Simulation summary

- Ruddlesden-Popper O₄Sr₂Ti, under uniaxial strain of -1.5% in the [001] direction: PET-MAD-S 1.6 (machine-learned potential) E_strained − E_unstrained 2.074 meV/atom, uniaxial normal stress (compression negative) -3.237 GPa
- KLaS₂ [No. 166], (0001) biaxial strain, ε = +4.5%: DFT (LDA) E_strained − E_unstrained 31.64 meV/atom, average in-plane stress (σ_xx + σ_yy)/2 (tensile > 0) 3.960 GPa
- cubic diamond (C), (001) biaxial strain, ε = -0.8%: RPBE E_strained − E_unstrained 3.267 meV/atom, average in-plane stress (σ_xx + σ_yy)/2 (tensile > 0) -9.415 GPa
- α-Sn [Fd-3m], -0.5% biaxial strain in the (001) plane: GFN1-xTB (tight binding) E_strained − E_unstrained 0.313 meV/atom, average in-plane stress (σ_xx + σ_yy)/2 (tensile > 0) -0.290 GPa
- L12 Ag₃In, (001) biaxial strain, ε = -1%: DFT (r2SCAN) (remark: doubtful: the k-mesh, or the interpolation on it, may be too coarse) E_strained − E_unstrained -0.984 meV/atom, average in-plane stress (σ_xx + σ_yy)/2 (tensile > 0) 0.182 GPa
- δ-Al₃Ni₂ [No. 164], under uniaxial strain of +3% in the [0001] direction: PW91 (remark: doubtful) E_strained − E_unstrained 9.729 meV/atom
- ScInN2 [P4/mmm], +2.4% shear strain between [001] and [110]: DFT (r2SCAN) E_strained − E_unstrained 3.113 meV/atom, shear stress τ 3.380 GPa
- delta-AlHO₂ [No. 31], (001) biaxial strain, ε = -1.5%: r²SCAN+rVV10 E_strained − E_unstrained 5.059 meV/atom, average in-plane stress (σ_xx + σ_yy)/2 (tensile > 0) -7.353 GPa
- SeZn, under uniaxial strain of +2% in the [111] direction: DFT (r2SCAN) E_strained − E_unstrained 2.679 meV/atom, uniaxial normal stress (compression negative) 2.016 GPa
- AlB2-type B₂V [No. 191], under uniaxial strain of +1.5% in the [112̄0] direction: PET-OMAD-S (machine-learned potential) E_strained − E_unstrained 3.244 meV/atom, uniaxial normal stress (compression negative) 8.732 GPa
- hcp Li [No. 194], under uniaxial strain of +1.5% in the [0001] direction: DFT (PBE) (remark: doubtful: the k-mesh, or the interpolation on it, may be too coarse) E_strained − E_unstrained 0.398 meV/atom, uniaxial normal stress (compression negative) 0.633 GPa
- AlN, (0001) biaxial strain, ε = +2%: MEAM (force field) E_strained − E_unstrained 8.404 meV/atom, average in-plane stress (σ_xx + σ_yy)/2 (tensile > 0) 5.890 GPa
- WC-type NbN [P-6m2], +2% uniaxial strain along [11-20]: CHGNet 0.3.0 (machine-learned potential) E_strained − E_unstrained 2.376 meV/atom, uniaxial normal stress (compression negative) 3.592 GPa
- MgO₂Zn [No. 166], +1.6% strain along [11̄00], no Poisson relaxation: rigid-ion Morse (force field) E_strained − E_unstrained 2.326 meV/atom, uniaxial normal stress (compression negative) 4.928 GPa
- K2Te [Fm-3m], -1% uniaxial strain along [001]: DFT (r2SCAN) E_strained − E_unstrained 0.284 meV/atom, uniaxial normal stress (compression negative) -0.184 GPa
- stishovite (SiO2) [P42/mnm], +2% uniaxial strain along [110], other dimensions held: PBEsol+D3(BJ) E_strained − E_unstrained 6.028 meV/atom, uniaxial normal stress (compression negative) 11.94 GPa
- BGaP₂ [No. 160], strained +3.6% in shear between [0001] and [11̄00]: PET-OMAD-S (machine-learned potential) E_strained − E_unstrained 3.572 meV/atom, shear stress τ 2.028 GPa
- delta-AuSn [No. 194], (112̄0) biaxial strain, ε = +3%: DFT (PBEsol) (remark: doubtful) E_strained − E_unstrained 10.43 meV/atom
- V [Im-3m], +0.5% uniaxial strain along [001]: MEAM (force field) E_strained − E_unstrained 0.163 meV/atom, uniaxial normal stress (compression negative) 0.744 GPa
- Si₅Sn [No. 119], (001) biaxial strain, ε = +3%: GFN1-xTB (tight binding) E_strained − E_unstrained 13.81 meV/atom, average in-plane stress (σ_xx + σ_yy)/2 (tensile > 0) 3.068 GPa
- B2 MgY, under uniaxial strain of +1.6% in the [110] direction: MEAM (force field) E_strained − E_unstrained 1.256 meV/atom, uniaxial normal stress (compression negative) 0.946 GPa
- perovskite KMgF3 [Pm-3m], +2.4% biaxial strain in the (001) plane: r²SCAN+rVV10 E_strained − E_unstrained 6.444 meV/atom, average in-plane stress (σ_xx + σ_yy)/2 (tensile > 0) 3.840 GPa
- N₂OSi₂ [No. 36], under uniaxial strain of +1% in the [010] direction: PET-OMat-S (machine-learned potential) E_strained − E_unstrained 0.809 meV/atom, uniaxial normal stress (compression negative) 2.145 GPa
- zincblende AsB, (001) in-plane biaxial strain of +2.25%, no out-of-plane cell relaxation: GFN1-xTB (tight binding) E_strained − E_unstrained 14.80 meV/atom, average in-plane stress (σ_xx + σ_yy)/2 (tensile > 0) 7.622 GPa
- AlBNP [No. 156], under uniaxial strain of -1% in the [11̄00] direction: PET-MAD-S 1.6+D3(BJ) (machine-learned potential) E_strained − E_unstrained 1.256 meV/atom, uniaxial normal stress (compression negative) -3.518 GPa
- L12 Pd₃Ti, under uniaxial strain of +1.6% in the [001] direction: SevenNet-0 (machine-learned potential) E_strained − E_unstrained 1.197 meV/atom, uniaxial normal stress (compression negative) 1.597 GPa
- C₂SiTi [No. 160], (0001) biaxial strain, ε = +1%: DFT (PBEsol) E_strained − E_unstrained 2.500 meV/atom, average in-plane stress (σ_xx + σ_yy)/2 (tensile > 0) 3.899 GPa
- SSeZn₂ [No. 156], (0001) in-plane biaxial strain of +1.6%, no out-of-plane cell relaxation: DFT (PBE) E_strained − E_unstrained 4.316 meV/atom, average in-plane stress (σ_xx + σ_yy)/2 (tensile > 0) 2.255 GPa
- ZnTe [F-43m], +2% uniaxial strain along [111]: DFT (PBE) E_strained − E_unstrained 2.386 meV/atom, uniaxial normal stress (compression negative) 1.458 GPa
- GeMgN₂ [No. 160], (0001) in-plane biaxial strain of +1.5%, no out-of-plane cell relaxation: DFT (PBEsol) E_strained − E_unstrained 5.386 meV/atom, average in-plane stress (σ_xx + σ_yy)/2 (tensile > 0) 4.937 GPa
- zinc-blende ZnS [F-43m], -1.6% uniaxial strain along [111]: Stillinger-Weber (force field) E_strained − E_unstrained 1.082 meV/atom, uniaxial normal stress (compression negative) -1.123 GPa
- cubic BN, (001) in-plane biaxial strain of -4.5%, no out-of-plane cell relaxation: GFN1-xTB (tight binding) E_strained − E_unstrained 78.87 meV/atom, average in-plane stress (σ_xx + σ_yy)/2 (tensile > 0) -52.45 GPa